Calculated properties

TlInTe (space group P21/c) | Boltzmann equation in r2SCAN+rVV10 | r2SCAN Boltzmann-equation mean phonon linewidth relative to frequency at 300 K: 7.85 %
stannite CdAg$_2$GeSe$_4$ | Boltzmann equation in r2SCAN | r2SCAN Boltzmann-equation mean phonon linewidth relative to frequency at 300 K: 8.60 %
rhombohedral ordered HgSe$_{0.75}$S$_{0.25}$ (space group R3m, #160) | Boltzmann equation in r2SCAN | r2SCAN Boltzmann-equation mean phonon linewidth relative to frequency at 300 K: 14.90 %
triclinic CaAs$_2$P (space group P$\bar{1}$, #2), temperature: 300 | Boltzmann equation in r2SCAN+rVV10 | r2SCAN Boltzmann-equation mean phonon linewidth relative to frequency at 300 K: 1.91 % | relative coherence contribution to the lattice thermal conductivity at 300 K (BTE, r2SCAN): 3.77 %